rev-vdW-DF2 gives Ti(CH2)Cl3 adsorbed on Si/Ti-terminated C54-TiSi2(131) (axes a < b < c) (remark: some starts fell apart, so it may be short-lived) a shortest adsorbate-to-substrate Ti–Si bond distance of 2.47 Å, a minimum Ti(ads)-Ti(surf) bond distance of 2.97 Å, a shortest adsorbate-to-substrate C–Si bond distance of 1.84 Å, a shortest adsorbate-to-substrate C–Ti bond distance of 2.44 Å, a shortest adsorbate-to-substrate Cl–Ti bond distance of 2.38 Å and an intramolecular Ti–C bond length of the adsorbed species of 2.37 Å.